According to MS2, an ultrathin sheet of ordered BiBr$_{0.5}$I$_{1.5}$Cl (remark: doubtful) has an electron affinity of 4.0 eV.
At the DFT (PBEsol) level, InGa4Al3Sb4As4 (Pm) shows an energy of mixing from InGa4Al3As8 and InGa4Al3Sb8 in the Pm structure of 29.41 meV/atom.
According to DFT (LDA), the (10$\bar{1}$0) surface of ordered Zr$_{0.5}$Ti$_{0.5}$N (R$\bar{3}$m) (4.5 Å thin film) has a work function of 3.7 eV.
According to hybrid DFT (HSE06), the (11-20) surface of GaAlN2 (R3m) (7.8 Å film) has an electron affinity of 3.1 eV.
At the PW91 level, the (10$\bar{1}$1) surface of ε-diindium trisulfide (8.2 Å thin film) (remark: doubtful: it includes the strain energy of another functional's geometry) shows a surface energy of 0.1 J/m².
According to DFT (PBE), ordered Hf$_{0.4}$Zr$_{0.2}$Ti$_{0.4}$N (C2/m) has a calculated band gap of 0.0 eV.
At the revTPSS level, Hf$_{2}$SiAs$_{3}$ (P$\bar{4}$m2) shows a density of states within about 0.4 eV of the Fermi level of 0.295 states/eV per atom.
At the BLYP level, the (100) surface of HfTiN (Pmn2$_{1}$) (6.3 Å thin film) (remark: doubtful: it includes the strain energy of another functional's geometry) shows a surface energy of 2.0 J/m².
According to PBE+D3(BJ), As$_\text{Sn}$ in ζ′-Au$_{5}$Sn (on 1 of 4 sublattice sites) (remark: doubtful) has a density of states within about 0.4 eV of the Fermi level of 0.276 states/eV per atom.
According to DFT (LDA), the (11$\bar{2}$0) surface of ordered MgCl$_{1.5}$Br$_{0.5}$ (P$\bar{6}$m2) (4.3 Å thin film) has an electron affinity of 3.7 eV.
At the DFT (PBEsol) level, In substituting for Zr in a sheet of HfZrN2Cl2 (1 in 4) (remark: doubtful) shows an electron affinity of 6.4 eV.
According to DFT (r2SCAN), the (11$\bar{2}$0) surface of δ-tungsten mononitride (5.7 Å thin film) has a mean distance to the nearest neighbour of 2.106 Å, a distance between the film's outermost nuclei of 4.128 Å and a shortest distance between two atoms of 2.088 Å.
According to DFT (r2SCAN), half-Heusler TiPdSn has a lattice constant a of 6.176 Å, a density of 7.698 g/cm³, a mean distance to the nearest neighbour of 2.674 Å and a mean distance from Ti to its 4 nearest neighbours of 2.674 Å.
At the PET-OMat-S (machine-learned potential) level, the (001) surface of ST12 germanium (H-terminated 3.6 Å slab) shows a surface energy relative to the bulk and H2 molecules of 0.236 J/m².
At the DFT (LDA) level, the (100) surface of Mo$_{3}$B$_{2}$ (P4/mbm) (6.0 Å thin film) shows a calculated band gap of 0.0 eV.
At the PET-OMat-S (machine-learned potential) level, the (100) surface of TaAsP (C2/m) (11.9 Å thin film) shows a surface energy of 1.3 J/m².
At the DFT (PBEsol) level, neutral K$_\text{i}$ in KCu$_{4}$S$_{3}$ (P4/mmm) (simulation box of 32 atoms) shows a largest shift of a host atom of 1.236 Å.
At the DFT (PBEsol) level, In$_\text{Cd}$ (site 3 of 3) in ordered Cd$_{0.75}$Hg$_{0.25}$S$_{0.75}$Se$_{0.25}$ (P3m1) (16.7% In doping) shows a lattice constant a of 4.204 Å, a lattice constant c of 13.78 Å, a mean distance from the doped site to its 4 nearest neighbours of 2.663 Å and a change in volume per atom of 2.129 %.
At the DFT (PBE) level, RuSe$_{2}$ (ruthenium diselenide) (Pnnm) shows a lattice constant a of 4.918 Å, a lattice constant b of 6.009 Å and a lattice constant c of 3.788 Å.
At the DFT (PBEsol) level, a (11-20) film of VSe (about 7 Å thick) (remark: not the ground state) shows a work function of 4.4 eV.
According to PBE+D3(BJ), an ultrathin sheet of MoReS$_{4}$ (C2/m) (1L) has a work function of 4.5 eV.
At the r2SCAN+D3(BJ) level, Hf$_{2}$SnS$_{6}$ (C2/m) shows a formation energy of -1.4 eV per atom.
According to SCAN, neutral Se$_\text{Te}$ (site 5 of 5) in ordered Sb$_{2}$Te$_{2.5}$Se$_{0.5}$ (P1) (30 atoms per supercell, pure elements as reference) (remark: doubtful: it includes the strain energy of another functional's geometry) has a formation energy of -0.2 eV.
According to HSE06@PBE, the (100) surface of ordered Hf$_{0.5}$Zr$_{0.5}$O$_{2}$ (Pmmn) (8.9 Å thin film) has a calculated band gap of 4.9 eV.
At the DFT (PBEsol) level, ordered In$_{0.5}$Ga$_{0.25}$Al$_{0.25}$As (R3m) shows a lattice constant a of 4.160 Å and a lattice constant c of 40.78 Å.
At the DFT (PBE) level, TiC (titanium(IV) carbide) (P6$_{3}$/mmc) shows a density of states within about 0.4 eV of the Fermi level of 0.140 states/eV per atom.
At the HSE06@PBE level, the (0001) surface of rhombohedral LaOF (R-3m) (13.4 Å film) shows a calculated smallest direct gap of 6.325 eV.
According to DFT (PBEsol), the (100) surface of TaWN$_{2}$ (Imm2) (7.2 Å thin film) has a surface energy of 2.7 J/m².
According to DFT (r2SCAN), Zn$_\text{Li}$ in Li$_{2}$SiO$_{3}$ (dilithium metasilicate) (Cmc2$_{1}$) (on 1 of 12 sublattice sites) has a lattice constant a of 9.429 Å, a lattice constant b of 5.432 Å, a lattice constant c of 4.728 Å, a mean distance from the doped site to its 4 nearest neighbours of 2.178 Å and a change in volume per atom of 3.493 %.
According to PBE+D3(BJ), BiSb$_{3}$Te$_{6}$ (Pm) has a formation energy of -0.1 eV per atom.
According to DFT (PBE), CdScInSe$_{4}$ (P222) (remark: doubtful) has a static dielectric constant of 11.
According to RPBE, neutral W$_\text{Ru}$ in WRu (P$\bar{6}$m2) (supercell size: 36 atoms, chemical potential limit: Ru-rich) (remark: doubtful: it includes the strain energy of another functional's geometry) has a formation energy of 1.0 eV.